| Crystal | Space group | Functional | Remark | E_form [eV per atom] |
|---|---|---|---|---|
| SrCaPb2O6 | P4/mmm | DFT-LDA | - | -1.88 |
| CdZnGe4O10 | Amm2 | GGA-PBEsol | - | -1.56 |
| V4P | Pm-3m | PET-MAD-S 1.6 (machine-learned potential) | - | 0.31 |
| Ge5HfN8 | Pm | revPBE | - | -0.06 |
| Ta3C2Si | P6_3/mmc | DFT-LDA | doubtful: it includes the strain energy of another functional's geometry | -0.60 |
| K2TaSbO6 | Fm-3m | r²SCAN | - | -2.34 |
| Ca2BiTaO6 | P4/mmm | RPBE | - | -2.04 |
| LaC6 | P6_3/mmc | PBE+D3(BJ) | doubtful: it includes the strain energy of another functional's geometry | -0.19 |
| InSbO2 | R-3m | GGA-PBEsol | - | -0.82 |
| TaWP2Cl2 | P-6m2 | GGA-PBEsol | doubtful: it includes the strain energy of another functional's geometry | -0.11 |
| In2Mn4O9 | C2/m | PBE+U | - | -1.73 |
| Sn3GeSi2N8 | Pm | MACE-MPA-0 (machine-learned potential) | - | -0.24 |